First-principles data

Q: What does GGA-PBEsol give for the (100) surface of BaPdTe (I41md) (9.2 Å film)?
A: The work function is 2.81 eV.

Task: estimate the HSE result for the (10-10) surface plane of Zn3PdY3Si2 (No. 189) (film thickness 5.9 Å).
Answer: work function 3.08 eV

Task: estimate the LDA result for the (1 1 0) surface plane of AlMn2W (No. 225) (film thickness 8.3 Å).
Answer: work function 4.81 eV

Q: What does LDA give for the (1 0 0) surface plane of In2Cu3Pd4 (No. 12) (film thickness 8.0 Å)?
A: The work function is 4.78 eV.